Calculated properties

optB86b-vdW run on InGaTe2 [#186] finished: computed direct gap Eg,dir = 0.212 eV
r2SCAN run on ZnCdO2 [#123] finished: arithmetic mean of the Voigt and Reuss shear moduli = 60.39 GPa, Hill Young's modulus EH = 161.5 GPa, mixing energy relative to CdO and ZnO in the Fm-3m structure = 116.6 meV/atom, Poisson's ratio from the Hill-averaged bulk and shear moduli = 0.337, longitudinal sound velocity vl (polycrystalline) = 5.712 km/s, polycrystalline shear wave velocity = 2.832 km/s